Simulation summary

Ru(0001), with a quarter layer of O in hcp hollows (2×2), surface Ru atom (bonded to 9 Ru, and to N of the adsorbate; 1.2 Å below the adsorbate-free surface's top heavy atom) beside intact adsorbed benzotriazole, coverage 0.99 per nm²; RPBE ΔSCF on r2SCAN+rVV10 geometries (remark: its lab check passed, but had no case like this); Ru 3d5/2 BE (vs. EF, one-point calibration to experiment): 279.75 eV; Ru 3d5/2 chemical shift referenced to the substrate's own Ru 3d5/2 line: -0.25 eV
pristine RuAl(110), surface Ru atom (bonded to 6 Al and 4 Ru, and to C and Mg of the adsorbate; 0.2 Å above the adsorbate-free surface's top heavy atom; one of 2 alike) beside intact adsorbed MgCp2, coverage 1.00 per nm²; PBEsol ΔSCF on r2SCAN+rVV10 geometries (remark: its lab check passed, but had no case like this; partly dissociated, with a bond stretched by over 18%; its calibration, in a metal, may not carry over; at best metastable, as a reacted form is lower); Ru 3d5/2 BE (vs. EF, one-point calibration to experiment): 278.82 eV